Computed values

| Compound | Space group | Case | Theory | Remark | Result |
|---|---|---|---|---|---|
| excess Ti atom in non-crystalline Ru<sub>50</sub>Zr<sub>50</sub> | - | relaxed from the largest voids, mean over sites | PBEsol on r2SCAN geometries | not checked against measurements; a learned potential made the glass | solution energy (against bulk Ti) -0.21 eV |
| excess Co atom in non-crystalline SrTiO<sub>3</sub> | - | charge +2, Fermi level at mid-gap, mean over cells' lowest sites | HSE06 on r2SCAN geometries | not checked against measurements; a learned potential made the glass | solution energy (against a free Co atom) -4.43 eV |
| nickel (Ni) | Fm-3m, cubic | B interstitial, ferromagnetic, most stable site, B next to 6 Ni, B taken from B2H6 with release of H2 | r2SCAN on rescaled RPBE geometries | the same calculation in RPBE missed its lab check on heats of solution; this functional tends to overestimate metals' moments | solution energy (without zero-point energy) 0.68 eV; solution energy (with zero-point energy from RPBE) 0.35 eV |
| excess Ti atom in non-crystalline HfSiO<sub>4</sub> | - | charge +3, Fermi level at mid-gap, mean over cells' lowest sites | r2SCAN+rVV10 on r2SCAN geometries | not checked against measurements; a learned potential made the glass | solution energy (against bulk Ti) -2.02 eV; solution energy (against a free Ti atom) -6.90 eV |
| niobium diboride (NbB<sub>2</sub>) | P6/mmm, hexagonal | substitutional Pt on the B site | optB86b-vdW on r2SCAN geometries | not checked against measurements | solution energy (against bulk Pt and bulk B) 2.22 eV |
| tantalum(IV) carbide (TaC) | Fm-3m, cubic | substitutional In on the Ta site | r2SCAN meta-GGA | not checked against measurements | solution energy (against bulk In and bulk Ta) 4.98 eV |
| MoSi2 | I4/mmm | B trapped at a vacancy of Si, B next to 5 Si and 5 Mo, including the vacancy's formation, B taken from α-rhombohedral B, removed Si referred to the pure element | r2SCAN+rVV10 on rescaled r2SCAN geometries | not checked against measurements; vacancy energies converge slowly with the cell's size in this crystal | solution energy (without zero-point energy) 1.66 eV |
| divanadium nitride (V<sub>2</sub>N) | P-31m, trigonal | substitutional Ir on the N site, the lowest of the inequivalent sites, rich limits set by the pure elements or spontaneous vacancies, ignoring other compounds | RPBE on r2SCAN geometries | not checked against measurements | solution energy (V-rich, Ir from bulk Ir) 2.97 eV; solution energy (N-rich, Ir from bulk Ir) 5.51 eV |
| tantalum heminitride (Ta<sub>2</sub>N) | P-31m, trigonal | B interstitial, most stable site, B taken from B2H6 with release of H2 | r2SCAN+rVV10 on rescaled r2SCAN geometries | not checked against measurements; the lowest interstitial has a host atom off its site, which may take a high barrier to reach; in the undisturbed crystal it would dissolve less, bind to vacancies more strongly and perhaps move faster | solution energy (without zero-point energy) 0.14 eV; solution energy (with zero-point energy from r2SCAN) -0.17 eV |
| excess Pd atom in non-crystalline Ir<sub>45</sub>Ta<sub>55</sub> | - | relaxed from the largest voids, mean over sites | RPBE on r2SCAN geometries | not checked against measurements; a learned potential made the glass | solution energy (against bulk Pd) 0.00 eV; solution energy at the easiest hop's saddle (against bulk Pd) 1.45 eV |
| rhodium monosilicide (RhSi) | Pnma, orthorhombic | W interstitial | optB86b-vdW on r2SCAN geometries | not checked against measurements; it pushes an atom of Rh off its site | solution energy (against bulk W) 4.42 eV |
| OsAl | Pm-3m, cubic | substitutional Mo on the Al site, rich limits set by the pure elements or spontaneous vacancies, ignoring other compounds | RPBE on r2SCAN geometries | not checked against measurements | solution energy (Os-rich, Mo from bulk Mo) -0.28 eV; solution energy (Al-rich, Mo from bulk Mo) 0.45 eV |